Relaxed structures from a DFT study of a neutral Al atom on Si's site in H-covered 3C-SiC(001)-2×1

They can include metastable forms and reference structures, such as a clean host or a free molecule. Learned potentials proposed many of the starting structures, and made any amorphous part.

A slab (AlC112H32Si111, net moment 1 μB), relaxed in r2SCAN+rVV10 with the first 48 atoms held:
256
Lattice="12.311 0 0 0 12.311 0 0 0 30" pbc="T T F"
H 0.355 1.539 6
H 2.723 1.539 6
H 6.511 1.539 6
H 8.878 1.539 6
H 0.355 4.617 6
H 2.723 4.617 6
H 6.511 4.617 6
H 8.878 4.617 6
H 0.355 7.694 6
H 2.723 7.694 6
H 6.511 7.694 6
H 8.878 7.694 6
H 0.355 10.772 6
H 2.723 10.772 6
H 6.511 10.772 6
H 8.878 10.772 6
C 0.739 1.539 7.01
C 2.339 1.539 7.01
C 6.894 1.539 7.01
C 8.494 1.539 7.01
C 0.739 4.617 7.01
C 2.339 4.617 7.01
C 6.894 4.617 7.01
C 8.494 4.617 7.01
C 0.739 7.694 7.01
C 2.339 7.694 7.01
C 6.894 7.694 7.01
C 8.494 7.694 7.01
C 0.739 10.772 7.01
C 2.339 10.772 7.01
C 6.894 10.772 7.01
C 8.494 10.772 7.01
Si 0 0 7.913
Si 3.078 0 7.913
Si 6.156 0 7.913
Si 9.233 0 7.913
Si 0 3.078 7.913
Si 3.078 3.078 7.913
Si 6.156 3.078 7.913
Si 9.233 3.078 7.913
Si 0 6.156 7.913
Si 3.078 6.156 7.913
Si 6.156 6.156 7.913
Si 9.233 6.156 7.913
Si 0 9.233 7.913
Si 3.078 9.233 7.913
Si 6.156 9.233 7.913
Si 9.233 9.233 7.913
C 4.617 0 8.925
C 10.772 0 8.925
C 4.617 3.078 8.925
C 10.772 3.078 8.925
C 4.617 6.156 8.925
C 10.772 6.156 8.925
C 4.617 9.233 8.925
C 10.772 9.233 8.925
C 1.539 0 9.146
C 7.694 0 9.146
C 1.539 3.078 9.146
C 7.694 3.078 9.146
C 1.539 6.156 9.146
C 7.694 6.156 9.146
C 1.539 9.233 9.146
C 7.694 9.233 9.146
Si 4.617 1.539 10.098
Si 10.772 1.539 10.098
Si 4.617 4.617 10.098
Si 10.772 4.617 10.098
Si 4.617 7.694 10.098
Si 10.772 7.694 10.098
Si 4.617 10.772 10.098
Si 10.772 10.772 10.098
Si 1.539 1.539 10.156
Si 7.694 1.539 10.155
Si 1.539 4.617 10.156
Si 7.694 4.617 10.155
Si 1.539 7.694 10.156
Si 7.694 7.694 10.155
Si 1.539 10.772 10.156
Si 7.694 10.772 10.155
C 3.108 1.539 11.212
C 6.126 1.539 11.211
C 9.263 1.539 11.211
C 12.28 1.539 11.211
C 3.108 4.617 11.211
C 6.126 4.617 11.211
C 9.263 4.617 11.211
C 12.281 4.617 11.211
C 3.108 7.694 11.211
C 6.126 7.694 11.211
C 9.263 7.694 11.211
C 12.281 7.694 11.211
C 3.108 10.772 11.212
C 6.126 10.772 11.211
C 9.263 10.772 11.211
C 12.28 10.772 11.211
Si 3.1 0 12.298
Si 6.135 0 12.298
Si 9.255 0 12.298
Si 12.289 0 12.298
Si 3.1 3.078 12.299
Si 6.135 3.078 12.299
Si 9.254 3.078 12.298
Si 12.289 3.078 12.298
Si 3.1 6.156 12.299
Si 6.134 6.156 12.299
Si 9.254 6.156 12.298
Si 12.289 6.156 12.299
Si 3.1 9.233 12.299
Si 6.135 9.233 12.299
Si 9.254 9.233 12.298
Si 12.289 9.233 12.298
C 1.538 0 13.368
C 4.618 0 13.404
C 7.695 0 13.37
C 10.771 0 13.404
C 1.539 3.078 13.369
C 4.617 3.078 13.404
C 7.695 3.079 13.37
C 10.771 3.079 13.404
C 1.539 6.156 13.37
C 4.617 6.156 13.404
C 7.694 6.156 13.37
C 10.771 6.156 13.405
C 1.539 9.233 13.369
C 4.617 9.233 13.404
C 7.695 9.233 13.37
C 10.771 9.232 13.404
Si 1.539 1.539 14.467
Si 4.618 1.539 14.481
Si 7.695 1.539 14.47
Si 10.771 1.54 14.48
Si 1.539 4.617 14.469
Si 4.618 4.617 14.482
Si 7.694 4.617 14.471
Si 10.77 4.617 14.482
Si 1.539 7.694 14.469
Si 4.618 7.694 14.482
Si 7.694 7.694 14.471
Si 10.77 7.694 14.482
Si 1.539 10.772 14.467
Si 4.618 10.772 14.481
Si 7.695 10.772 14.47
Si 10.771 10.771 14.48
C 3.079 1.538 15.56
C 6.156 1.54 15.564
C 9.236 1.541 15.565
C 12.308 1.538 15.562
C 3.08 4.617 15.563
C 6.154 4.617 15.566
C 9.234 4.619 15.568
C 12.307 4.617 15.563
C 3.08 7.694 15.563
C 6.154 7.694 15.566
C 9.234 7.692 15.568
C 12.307 7.694 15.563
C 3.079 10.773 15.56
C 6.156 10.771 15.564
C 9.236 10.77 15.565
C 12.308 10.773 15.562
Si 3.09 0 16.648
Si 6.147 0 16.65
Si 3.09 3.076 16.648
Si 12.301 3.076 16.649
Si 12.3 6.156 16.649
Si 3.09 9.235 16.648
Si 12.301 9.235 16.649
Si 9.245 0 16.65
Si 12.301 0 16.65
Si 6.147 3.078 16.655
Si 9.24 3.08 16.656
Si 3.093 6.156 16.653
Si 6.144 6.156 16.657
Si 9.236 6.156 16.66
Si 6.147 9.233 16.655
Si 9.24 9.231 16.656
C 1.54 0 17.712
C 7.698 0 17.71
C 1.538 3.076 17.711
C 7.697 3.085 17.725
C 1.538 6.156 17.711
C 7.688 6.156 17.731
C 1.538 9.235 17.711
C 7.697 9.226 17.725
C 4.616 0 17.76
C 10.774 0 17.765
C 4.614 3.072 17.759
C 10.773 3.076 17.766
C 4.619 6.156 17.771
C 10.77 6.156 17.77
C 4.614 9.239 17.759
C 10.773 9.235 17.766
Si 1.541 1.538 18.78
Si 7.694 1.537 18.781
Si 1.541 4.615 18.774
Si 7.666 4.625 18.811
Si 1.541 7.696 18.774
Si 7.666 7.686 18.811
Si 1.541 10.773 18.78
Si 7.694 10.774 18.781
Si 4.62 1.535 18.871
Si 10.774 1.536 18.876
Si 4.625 4.606 18.875
Si 10.782 4.611 18.867
Si 4.625 7.705 18.875
Si 10.782 7.7 18.867
Si 4.62 10.776 18.871
Si 10.774 10.775 18.876
C 0.023 1.539 19.917
C 3.061 1.539 19.916
C 6.177 1.523 19.911
C 9.217 1.536 19.917
C 0.024 4.617 19.918
C 3.056 4.613 19.905
C 6.161 4.572 19.93
C 9.218 4.607 19.93
C 0.024 7.694 19.918
C 3.056 7.698 19.905
C 6.161 7.74 19.93
C 9.218 7.704 19.93
C 0.023 10.772 19.917
C 3.061 10.772 19.916
C 6.177 10.788 19.911
C 9.217 10.775 19.917
Si 2.749 6.156 20.935
Si 9.048 6.156 20.924
Si 0.352 0 20.956
Si 2.734 0 20.954
Si 6.504 0 20.953
Si 8.886 0 20.956
Si 0.352 3.075 20.956
Si 2.734 3.078 20.951
Si 6.493 3.053 20.952
Si 8.877 3.06 20.966
Si 0.358 6.156 20.952
Si 0.352 9.236 20.956
Si 2.734 9.233 20.951
Si 6.493 9.258 20.952
Si 8.877 9.251 20.966
Al 6.297 6.156 21.084
H 3.536 6.155 22.202
H 3.445 0 22.258
H 5.793 0 22.257
H 9.603 0 22.257
H 11.951 0 22.259
H 5.803 3.015 22.267
H 3.45 3.089 22.252
H 9.595 3.066 22.266
H 11.948 3.081 22.257
H 9.617 6.156 22.293
H 11.961 6.156 22.259
H 3.45 9.223 22.252
H 9.595 9.245 22.266
H 11.948 9.23 22.257
H 5.803 9.296 22.267
H 6.102 6.156 22.659

A slab (AlC112H32Si111, net moment 1 μB), relaxed in r2SCAN+rVV10 with the first 48 atoms held:
256
Lattice="12.311 0 0 0 12.311 0 0 0 30" pbc="T T F"
H 0.355 1.539 6
H 2.723 1.539 6
H 6.511 1.539 6
H 8.878 1.539 6
H 0.355 4.617 6
H 2.723 4.617 6
H 6.511 4.617 6
H 8.878 4.617 6
H 0.355 7.694 6
H 2.723 7.694 6
H 6.511 7.694 6
H 8.878 7.694 6
H 0.355 10.772 6
H 2.723 10.772 6
H 6.511 10.772 6
H 8.878 10.772 6
C 0.739 1.539 7.01
C 2.339 1.539 7.01
C 6.894 1.539 7.01
C 8.494 1.539 7.01
C 0.739 4.617 7.01
C 2.339 4.617 7.01
C 6.894 4.617 7.01
C 8.494 4.617 7.01
C 0.739 7.694 7.01
C 2.339 7.694 7.01
C 6.894 7.694 7.01
C 8.494 7.694 7.01
C 0.739 10.772 7.01
C 2.339 10.772 7.01
C 6.894 10.772 7.01
C 8.494 10.772 7.01
Si 0 0 7.913
Si 3.078 0 7.913
Si 6.156 0 7.913
Si 9.233 0 7.913
Si 0 3.078 7.913
Si 3.078 3.078 7.913
Si 6.156 3.078 7.913
Si 9.233 3.078 7.913
Si 0 6.156 7.913
Si 3.078 6.156 7.913
Si 6.156 6.156 7.913
Si 9.233 6.156 7.913
Si 0 9.233 7.913
Si 3.078 9.233 7.913
Si 6.156 9.233 7.913
Si 9.233 9.233 7.913
C 4.617 0 8.92
C 10.772 0 8.919
C 4.617 3.078 8.92
C 10.772 3.078 8.92
C 4.617 6.155 8.92
C 10.772 6.155 8.92
C 4.617 9.233 8.92
C 10.772 9.233 8.92
C 1.539 0 9.143
C 7.695 0 9.143
C 1.539 3.078 9.143
C 7.694 3.078 9.143
C 1.539 6.155 9.143
C 7.695 6.155 9.143
C 1.539 9.233 9.143
C 7.695 9.233 9.143
Si 4.617 1.539 10.101
Si 10.772 1.539 10.1
Si 4.617 4.617 10.101
Si 10.772 4.617 10.1
Si 4.617 7.694 10.101
Si 10.772 7.694 10.1
Si 4.617 10.772 10.1
Si 10.772 10.772 10.098
Si 1.539 1.539 10.157
Si 7.694 1.539 10.157
Si 1.539 4.617 10.157
Si 7.694 4.617 10.157
Si 1.539 7.694 10.157
Si 7.694 7.694 10.157
Si 1.538 10.772 10.156
Si 7.695 10.772 10.156
C 3.108 1.539 11.208
C 6.126 1.539 11.208
C 9.264 1.54 11.208
C 12.28 1.539 11.208
C 3.108 4.617 11.209
C 6.126 4.617 11.209
C 9.264 4.617 11.208
C 12.28 4.617 11.208
C 3.108 7.694 11.208
C 6.126 7.694 11.208
C 9.264 7.694 11.208
C 12.281 7.694 11.208
C 3.107 10.772 11.207
C 6.126 10.772 11.207
C 9.265 10.772 11.206
C 12.28 10.772 11.206
Si 3.099 0 12.299
Si 6.134 0 12.299
Si 9.256 0 12.298
Si 12.289 0 12.299
Si 3.1 3.078 12.302
Si 6.134 3.078 12.302
Si 9.254 3.079 12.301
Si 12.29 3.079 12.301
Si 3.099 6.155 12.302
Si 6.133 6.155 12.302
Si 9.254 6.155 12.302
Si 12.29 6.155 12.301
Si 3.099 9.233 12.299
Si 6.134 9.233 12.299
Si 9.256 9.233 12.299
Si 12.289 9.234 12.299
C 1.536 -0.001 13.363
C 4.617 -0.001 13.399
C 10.772 0.001 13.402
C 1.538 3.079 13.367
C 4.617 3.078 13.403
C 7.695 3.078 13.367
C 10.772 3.079 13.403
C 1.538 6.155 13.367
C 4.617 6.155 13.403
C 7.695 6.155 13.367
C 10.772 6.155 13.403
C 1.536 9.234 13.363
C 4.617 9.234 13.4
C 7.697 9.234 13.363
C 10.772 9.232 13.402
C 7.697 12.31 13.363
Si 1.538 1.537 14.468
Si 4.616 1.538 14.483
Si 7.694 1.537 14.469
Si 10.772 1.541 14.485
Si 1.543 4.617 14.476
Si 4.617 4.617 14.489
Si 7.69 4.617 14.476
Si 10.772 4.617 14.486
Si 1.538 7.697 14.469
Si 4.617 7.695 14.484
Si 7.694 7.696 14.468
Si 10.772 7.693 14.485
Si 1.539 10.772 14.469
Si 4.616 10.772 14.481
Si 7.694 10.772 14.469
Si 10.772 10.772 14.482
C 3.072 1.534 15.553
C 6.161 1.534 15.553
C 9.234 1.541 15.563
C 12.31 1.541 15.563
C -0.001 4.617 15.564
C 3.08 4.617 15.566
C 6.153 4.617 15.566
C 9.234 4.617 15.564
C 3.072 7.7 15.553
C 6.161 7.7 15.553
C 9.234 7.693 15.563
C 12.31 7.693 15.563
C -0.001 10.772 15.56
C 3.079 10.772 15.56
C 6.154 10.772 15.56
C 9.234 10.772 15.56
Si 3.091 0.001 16.651
Si 6.142 0.001 16.651
Si 9.242 0 16.651
Si 12.302 0 16.651
Si 3.1 3.07 16.658
Si 6.133 3.07 16.658
Si 9.239 3.08 16.658
Si 12.305 3.08 16.658
Si 3.1 6.163 16.658
Si 6.132 6.163 16.658
Si 9.239 6.153 16.658
Si 12.305 6.153 16.658
Si 3.091 9.233 16.651
Si 6.142 9.233 16.651
Si 9.242 9.233 16.651
Si 12.302 9.233 16.651
C 1.539 0.001 17.714
C 7.694 0.001 17.713
C 4.616 3.014 17.728
C 1.542 3.082 17.723
C 7.691 3.081 17.723
C 1.542 6.152 17.723
C 4.616 6.219 17.728
C 7.691 6.152 17.723
C 1.539 9.232 17.714
C 7.694 9.232 17.714
C 10.772 3.079 17.767
C 10.772 6.154 17.767
C 4.616 9.244 17.767
C 10.772 9.235 17.76
C 4.617 12.301 17.767
C 10.772 12.309 17.76
Si 1.542 1.54 18.785
Si 7.691 1.54 18.785
Si 1.541 4.617 18.808
Si 7.691 4.617 18.809
Si 1.542 7.693 18.785
Si 7.691 7.693 18.785
Si 1.54 10.772 18.781
Si 7.692 10.772 18.781
Si 4.617 1.542 18.863
Si 10.772 1.535 18.868
Al 4.617 4.617 18.902
Si 10.771 4.617 18.881
Si 4.617 7.691 18.864
Si 10.772 7.698 18.868
Si 4.617 10.772 18.873
Si 10.772 10.772 18.872
C 0.015 1.533 19.915
C 3.056 1.539 19.924
C 6.177 1.539 19.924
C 9.219 1.533 19.915
C 0.005 4.617 19.932
C 9.228 4.617 19.932
C 0.014 7.7 19.915
C 3.056 7.695 19.924
C 6.177 7.694 19.924
C 9.219 7.7 19.915
C 0.018 10.772 19.913
C 3.058 10.772 19.917
C 6.176 10.772 19.917
C 9.214 10.772 19.913
C 2.981 4.617 20.016
C 6.251 4.617 20.015
Si 0.316 3.068 20.956
Si 2.719 3.064 20.981
Si 6.516 3.064 20.983
Si 8.917 3.067 20.957
Si 0.316 6.166 20.956
Si 2.719 6.17 20.981
Si 6.515 6.169 20.982
Si 8.917 6.166 20.957
Si 0.347 9.237 20.954
Si 2.729 9.236 20.955
Si 6.504 9.235 20.955
Si 8.887 9.237 20.954
Si 0.347 12.307 20.955
Si 2.729 12.309 20.955
Si 6.504 12.309 20.956
Si 8.886 12.308 20.954
H 3.392 3.023 22.307
H 5.84 3.024 22.306
H 9.628 3.058 22.263
H 11.923 3.058 22.266
H 3.391 6.21 22.308
H 5.841 6.21 22.307
H 9.627 6.175 22.263
H 11.923 6.175 22.265
H 3.435 9.24 22.262
H 5.797 9.24 22.262
H 9.601 9.238 22.257
H 11.944 9.238 22.257
H 3.435 12.304 22.262
H 5.797 12.304 22.262
H 9.601 12.306 22.256
H 11.944 12.307 22.258

A slab (AlC112H32Si111, net moment 1 μB), relaxed in r2SCAN+rVV10 with the first 48 atoms held:
256
Lattice="12.311 0 0 0 12.311 0 0 0 30" pbc="T T F"
H 0.355 1.539 6
H 2.723 1.539 6
H 6.511 1.539 6
H 8.878 1.539 6
H 0.355 4.617 6
H 2.723 4.617 6
H 6.511 4.617 6
H 8.878 4.617 6
H 0.355 7.694 6
H 2.723 7.694 6
H 6.511 7.694 6
H 8.878 7.694 6
H 0.355 10.772 6
H 2.723 10.772 6
H 6.511 10.772 6
H 8.878 10.772 6
C 0.739 1.539 7.01
C 2.339 1.539 7.01
C 6.894 1.539 7.01
C 8.494 1.539 7.01
C 0.739 4.617 7.01
C 2.339 4.617 7.01
C 6.894 4.617 7.01
C 8.494 4.617 7.01
C 0.739 7.694 7.01
C 2.339 7.694 7.01
C 6.894 7.694 7.01
C 8.494 7.694 7.01
C 0.739 10.772 7.01
C 2.339 10.772 7.01
C 6.894 10.772 7.01
C 8.494 10.772 7.01
Si 0 0 7.913
Si 3.078 0 7.913
Si 6.156 0 7.913
Si 9.233 0 7.913
Si 0 3.078 7.913
Si 3.078 3.078 7.913
Si 6.156 3.078 7.913
Si 9.233 3.078 7.913
Si 0 6.156 7.913
Si 3.078 6.156 7.913
Si 6.156 6.156 7.913
Si 9.233 6.156 7.913
Si 0 9.233 7.913
Si 3.078 9.233 7.913
Si 6.156 9.233 7.913
Si 9.233 9.233 7.913
C 4.617 0 8.921
C 10.772 0 8.921
C 4.617 3.078 8.921
C 10.772 3.078 8.921
C 4.617 6.155 8.921
C 10.772 6.155 8.921
C 4.617 9.233 8.921
C 10.772 9.233 8.921
C 1.539 0 9.143
C 7.694 0 9.144
C 1.539 3.078 9.144
C 7.694 3.078 9.144
C 1.539 6.155 9.144
C 7.694 6.155 9.144
C 1.539 9.233 9.143
C 7.694 9.233 9.144
Si 4.617 1.539 10.1
Si 10.772 1.539 10.1
Si 4.617 4.617 10.1
Si 10.772 4.617 10.1
Si 4.617 7.694 10.1
Si 10.772 7.694 10.099
Si 4.616 10.772 10.099
Si 10.772 10.772 10.099
Si 1.539 1.539 10.156
Si 7.694 1.539 10.156
Si 1.539 4.617 10.156
Si 7.694 4.617 10.157
Si 1.539 7.694 10.156
Si 7.694 7.694 10.156
Si 1.539 10.772 10.155
Si 7.694 10.772 10.156
C 3.107 1.54 11.209
C 6.126 1.539 11.209
C 9.263 1.539 11.209
C 12.281 1.54 11.209
C 3.108 4.617 11.209
C 6.126 4.617 11.209
C 9.263 4.617 11.209
C 12.281 4.617 11.209
C 3.107 7.694 11.209
C 6.126 7.694 11.209
C 9.263 7.694 11.209
C 12.281 7.694 11.209
C 3.107 10.772 11.207
C 6.125 10.772 11.208
C 9.263 10.772 11.208
C 12.282 10.772 11.207
Si 3.099 0 12.298
Si 6.134 0 12.299
Si 9.255 0 12.299
Si 12.29 0 12.298
Si 3.1 3.079 12.301
Si 6.135 3.078 12.301
Si 9.254 3.078 12.301
Si 12.289 3.079 12.301
Si 3.1 6.155 12.301
Si 6.135 6.155 12.301
Si 9.254 6.155 12.301
Si 12.289 6.155 12.301
Si 3.099 9.233 12.298
Si 6.134 9.233 12.299
Si 9.255 9.233 12.299
Si 12.29 9.233 12.298
C 1.539 0.001 13.368
C 4.615 -0.001 13.399
C 7.694 0 13.366
C 10.774 -0.001 13.399
C 1.539 3.078 13.369
C 4.617 3.079 13.403
C 7.694 3.078 13.369
C 10.772 3.079 13.403
C 1.539 6.155 13.369
C 4.617 6.155 13.403
C 7.694 6.155 13.369
C 10.772 6.155 13.403
C 1.539 9.233 13.368
C 4.615 9.234 13.399
C 7.694 9.233 13.366
C 10.774 9.234 13.399
Si 1.539 1.54 14.472
Si 4.618 1.537 14.48
Si 7.694 1.538 14.472
Si 10.771 1.537 14.48
Si 1.539 4.617 14.473
Si 4.622 4.617 14.487
Si 7.694 4.617 14.478
Si 10.766 4.617 14.487
Si 1.539 7.693 14.472
Si 4.618 7.696 14.48
Si 7.694 7.695 14.472
Si 10.771 7.696 14.48
Si 1.539 10.772 14.47
Si 4.617 10.772 14.479
Si 7.694 10.772 14.469
Si 10.772 10.772 14.479
C 3.081 1.539 15.562
C 6.148 1.535 15.557
C 9.241 1.535 15.557
C 12.308 1.539 15.562
C 3.082 4.617 15.564
C 6.156 4.617 15.569
C 9.233 4.617 15.569
C 12.307 4.617 15.564
C 3.081 7.694 15.562
C 6.148 7.698 15.557
C 9.241 7.698 15.557
C 12.308 7.694 15.562
C 3.08 10.772 15.561
C 6.153 10.772 15.559
C 9.236 10.772 15.559
C 12.308 10.772 15.561
Si 6.147 0 16.65
Si 9.242 0 16.65
Si 6.147 9.234 16.649
Si 9.242 9.234 16.649
Si 3.09 0 16.651
Si 12.299 0 16.651
Si 3.094 3.078 16.653
Si 6.158 3.072 16.662
Si 9.231 3.072 16.662
Si 12.295 3.078 16.653
Si 3.094 6.155 16.653
Si 6.158 6.161 16.662
Si 9.231 6.161 16.662
Si 12.295 6.155 16.653
Si 3.09 9.233 16.651
Si 12.299 9.233 16.651
C 1.539 -0.001 17.712
C 7.694 3.018 17.694
C 1.539 3.076 17.708
C 1.539 6.157 17.708
C 7.694 6.215 17.694
C 1.539 9.234 17.712
C 7.694 9.245 17.714
C 7.694 12.299 17.714
C 4.617 -0.001 17.764
C 10.772 -0.001 17.764
C 4.62 3.08 17.772
C 10.769 3.08 17.772
C 4.62 6.154 17.772
C 10.769 6.154 17.772
C 4.617 9.234 17.764
C 10.772 9.234 17.764
Si 1.539 1.539 18.778
Si 7.694 1.532 18.771
Si 1.539 4.617 18.769
Al 7.694 4.617 18.836
Si 1.539 7.695 18.778
Si 7.694 7.701 18.771
Si 1.539 10.772 18.781
Si 7.694 10.772 18.779
Si 4.618 1.538 18.874
Si 10.771 1.538 18.874
Si 4.607 4.617 18.889
Si 10.782 4.617 18.889
Si 4.617 7.695 18.873
Si 10.771 7.695 18.873
Si 4.618 10.772 18.875
Si 10.771 10.772 18.874
C 0.021 1.539 19.915
C 3.057 1.539 19.915
C 6.174 1.531 19.92
C 9.214 1.531 19.92
C 0.04 4.617 19.909
C 3.038 4.617 19.909
C 0.021 7.694 19.915
C 3.057 7.694 19.915
C 6.174 7.703 19.921
C 9.214 7.703 19.921
C 0.02 10.772 19.916
C 3.058 10.772 19.916
C 6.176 10.772 19.916
C 9.213 10.772 19.916
C 6.058 4.616 20.051
C 9.331 4.616 20.051
Si 0.344 3.08 20.948
Si 2.734 3.08 20.948
Si 0.343 6.153 20.948
Si 2.735 6.153 20.948
Si 0.348 0 20.954
Si 2.73 0 20.954
Si 6.472 3.066 20.959
Si 8.917 3.066 20.959
Si 6.471 6.167 20.958
Si 8.918 6.167 20.958
Si 0.348 9.233 20.954
Si 2.73 9.233 20.954
Si 6.503 9.239 20.957
Si 8.886 9.239 20.957
Si 6.503 12.305 20.957
Si 8.886 12.305 20.957
H 3.475 3.089 22.238
H 11.914 3.089 22.238
H 3.476 6.145 22.238
H 11.913 6.145 22.238
H 3.442 0.003 22.257
H 11.947 0.003 22.257
H 5.941 2.953 22.348
H 9.448 2.953 22.348
H 5.947 6.28 22.349
H 9.442 6.28 22.349
H 3.443 9.231 22.257
H 5.792 9.245 22.261
H 9.597 9.245 22.261
H 11.947 9.231 22.257
H 5.792 12.299 22.261
H 9.597 12.299 22.261

A slab (AlC112H32Si111, net moment 1 μB), relaxed in r2SCAN+rVV10 with the first 48 atoms held:
256
Lattice="12.311 0 0 0 12.311 0 0 0 30" pbc="T T F"
H 0.355 1.539 6
H 2.723 1.539 6
H 6.511 1.539 6
H 8.878 1.539 6
H 0.355 4.617 6
H 2.723 4.617 6
H 6.511 4.617 6
H 8.878 4.617 6
H 0.355 7.694 6
H 2.723 7.694 6
H 6.511 7.694 6
H 8.878 7.694 6
H 0.355 10.772 6
H 2.723 10.772 6
H 6.511 10.772 6
H 8.878 10.772 6
C 0.739 1.539 7.01
C 2.339 1.539 7.01
C 6.894 1.539 7.01
C 8.494 1.539 7.01
C 0.739 4.617 7.01
C 2.339 4.617 7.01
C 6.894 4.617 7.01
C 8.494 4.617 7.01
C 0.739 7.694 7.01
C 2.339 7.694 7.01
C 6.894 7.694 7.01
C 8.494 7.694 7.01
C 0.739 10.772 7.01
C 2.339 10.772 7.01
C 6.894 10.772 7.01
C 8.494 10.772 7.01
Si 0 0 7.913
Si 3.078 0 7.913
Si 6.156 0 7.913
Si 9.233 0 7.913
Si 0 3.078 7.913
Si 3.078 3.078 7.913
Si 6.156 3.078 7.913
Si 9.233 3.078 7.913
Si 0 6.156 7.913
Si 3.078 6.156 7.913
Si 6.156 6.156 7.913
Si 9.233 6.156 7.913
Si 0 9.233 7.913
Si 3.078 9.233 7.913
Si 6.156 9.233 7.913
Si 9.233 9.233 7.913
C 4.617 0 8.911
C 10.772 0 8.914
C 4.612 3.069 8.899
C 10.773 3.078 8.913
C 4.616 6.156 8.908
C 10.772 6.155 8.913
C 4.612 9.242 8.899
C 10.773 9.233 8.913
C 1.538 0 9.139
C 7.695 0 9.137
C 1.538 3.078 9.139
C 7.706 3.072 9.129
C 1.537 6.155 9.138
C 7.694 6.155 9.139
C 1.538 9.233 9.139
C 7.706 9.239 9.129
Si 4.621 1.54 10.103
Si 10.771 1.54 10.105
Si 4.626 4.609 10.107
Si 10.767 4.618 10.108
Si 4.626 7.702 10.107
Si 10.767 7.693 10.108
Si 4.621 10.771 10.103
Si 10.771 10.771 10.105
Si 1.54 1.54 10.159
Si 7.694 1.539 10.157
Si 1.541 4.618 10.161
Si 7.682 4.609 10.158
Si 1.541 7.693 10.161
Si 7.682 7.703 10.158
Si 1.54 10.771 10.159
Si 7.694 10.772 10.157
C 3.108 1.54 11.206
C 6.127 1.528 11.208
C 9.263 1.539 11.207
C 12.282 1.539 11.207
C 6.12 4.546 11.154
C 3.105 4.618 11.206
C 9.26 4.618 11.208
C 12.28 4.617 11.206
C 3.105 7.693 11.206
C 9.26 7.693 11.208
C 12.281 7.694 11.206
C 6.12 7.765 11.154
C 3.108 10.771 11.206
C 6.127 10.783 11.208
C 9.263 10.772 11.207
C 12.282 10.772 11.207
Si 3.102 0 12.302
Si 6.135 0 12.301
Si 9.254 0 12.304
Si 12.29 0 12.303
Si 3.103 3.083 12.303
Si 6.131 3.082 12.289
Si 9.25 3.082 12.304
Si 12.289 3.08 12.304
Si 3.102 6.156 12.32
Al 6.135 6.155 12.305
Si 9.253 6.156 12.322
Si 12.29 6.155 12.308
Si 3.103 9.228 12.303
Si 6.131 9.229 12.289
Si 9.25 9.229 12.304
Si 12.289 9.231 12.304
C 1.539 0 13.368
C 4.617 0 13.403
C 7.695 0 13.37
C 10.773 0 13.403
C 1.538 3.078 13.368
C 4.616 3.079 13.403
C 7.693 3.079 13.368
C 10.772 3.078 13.403
C 1.527 6.156 13.369
C 7.766 6.156 13.42
C 10.785 6.156 13.404
C 1.538 9.233 13.369
C 4.616 9.232 13.403
C 7.693 9.232 13.368
C 10.772 9.232 13.403
C 4.546 6.156 13.453
Si 1.54 1.541 14.475
Si 4.617 1.543 14.483
Si 7.693 1.544 14.472
Si 10.771 1.54 14.486
Si 1.539 4.619 14.478
Si 4.606 4.629 14.486
Si 7.705 4.629 14.475
Si 10.773 4.619 14.49
Si 1.539 7.692 14.478
Si 4.606 7.682 14.486
Si 7.705 7.682 14.475
Si 10.772 7.692 14.49
Si 1.54 10.771 14.475
Si 4.617 10.768 14.483
Si 7.693 10.768 14.472
Si 10.771 10.771 14.486
C 3.079 1.538 15.566
C 6.153 1.539 15.564
C 9.236 1.539 15.566
C 12.309 1.539 15.565
C 3.071 4.607 15.579
C 6.153 4.617 15.564
C 9.244 4.608 15.578
C 12.309 4.615 15.569
C 3.072 7.704 15.579
C 6.153 7.695 15.564
C 9.244 7.703 15.578
C 12.309 7.696 15.569
C 3.079 10.773 15.566
C 6.153 10.772 15.564
C 9.236 10.772 15.566
C 12.309 10.772 15.565
Si 3.088 0 16.656
Si 6.144 0 16.654
Si 9.244 0 16.656
Si 12.3 0 16.658
Si 3.085 3.076 16.661
Si 6.144 3.082 16.652
Si 9.248 3.076 16.661
Si 12.3 3.077 16.66
Si 3.086 6.155 16.658
Si 6.144 6.156 16.651
Si 9.247 6.155 16.658
Si 12.3 6.156 16.659
Si 3.085 9.235 16.661
Si 6.144 9.23 16.652
Si 9.248 9.235 16.661
Si 12.3 9.234 16.66
C 1.538 0 17.72
C 7.694 0 17.717
C 1.536 3.074 17.724
C 7.694 3.076 17.718
C 1.537 6.155 17.722
C 7.694 6.156 17.717
C 1.536 9.237 17.724
C 7.694 9.235 17.718
C 4.616 0 17.769
C 10.772 0 17.771
C 4.617 3.076 17.77
C 10.775 3.074 17.776
C 4.616 6.156 17.769
C 10.774 6.156 17.774
C 4.616 9.235 17.77
C 10.774 9.237 17.776
Si 1.537 1.537 18.791
Si 7.694 1.539 18.786
Si 1.538 4.616 18.79
Si 7.694 4.617 18.785
Si 1.538 7.695 18.79
Si 7.694 7.694 18.785
Si 1.537 10.774 18.792
Si 7.693 10.772 18.786
Si 4.617 1.539 18.88
Si 10.773 1.538 18.885
Si 4.616 4.617 18.878
Si 10.773 4.616 18.883
Si 4.616 7.694 18.878
Si 10.773 7.695 18.883
Si 4.617 10.772 18.88
Si 10.773 10.774 18.885
C 0.019 1.536 19.929
C 3.059 1.538 19.924
C 6.175 1.538 19.922
C 9.212 1.538 19.923
C 0.019 4.616 19.927
C 3.059 4.616 19.923
C 6.175 4.616 19.921
C 9.213 4.616 19.922
C 0.019 7.695 19.927
C 3.059 7.695 19.923
C 6.175 7.695 19.921
C 9.213 7.695 19.922
C 0.019 10.775 19.929
C 3.059 10.773 19.924
C 6.175 10.773 19.923
C 9.212 10.773 19.923
Si 0.349 0 20.968
Si 2.732 0 20.963
Si 6.503 0 20.961
Si 8.884 0 20.961
Si 0.349 3.077 20.964
Si 2.731 3.078 20.961
Si 6.503 3.078 20.959
Si 8.884 3.078 20.96
Si 0.349 6.156 20.963
Si 2.731 6.156 20.96
Si 6.503 6.156 20.958
Si 8.884 6.156 20.959
Si 0.349 9.234 20.964
Si 2.731 9.234 20.961
Si 6.503 9.233 20.959
Si 8.884 9.233 20.96
H 3.446 0 22.265
H 5.79 0 22.264
H 9.598 0 22.264
H 11.951 0 22.273
H 3.443 3.078 22.264
H 5.79 3.079 22.262
H 9.597 3.077 22.263
H 11.95 3.077 22.269
H 3.443 6.156 22.264
H 5.791 6.156 22.262
H 9.597 6.156 22.262
H 11.95 6.156 22.268
H 3.443 9.233 22.264
H 5.79 9.233 22.262
H 9.597 9.234 22.263
H 11.95 9.234 22.269
